PBEsol run on 4H-silicon carbide, As interstitial (As_i), 4H polytype, charge +5 (remark: from a small supercell, whose images affect the defect strongly) finished: on-site force constant of As (softest direction) = 27.0 eV/Å², on-site force constant of As (intermediate direction) = 27.6 eV/Å², on-site force constant of As (stiffest direction) = 29.1 eV/Å²